Simulation summary

Calculations on interstitial oxygen near the 4H-SiC(1-100)/SiO<sub>2</sub> interface (depth 0.0 Å on the 4H-SiC side of interface 2, 1-C/1-Si bonded at q = +1, 2-fold Si bonded at q = -2) with TASK (remark: one site in one model; shallow levels aren't counted; its rebonding leaves an atom further out short of a bond; the defect moves or rebonds away from this site; its depth differs with its charge) yield a trap charge state in equilibrium with E<sub>F</sub> at E<sub>v</sub> of 4H-SiC of 0.00 e and a stable defect charge in the n-type limit (E<sub>F</sub> = E<sub>CBM</sub>) of 4H-SiC of -2 e.